DFT results

* SnPuCsF6 in P1: r²SCAN energy above the hull (EAH) 100 meV/atom, atomization energy per atom 4.66 eV/atom, density 5.58 g cm⁻³, formation energy per atom including spin-orbit coupling -3.253 eV/atom
* SnAgLa2 in P2_1/m: r²SCAN slope of ln(magnetic moment) vs. ln(volume) 0.25, bulk modulus 52.7 GPa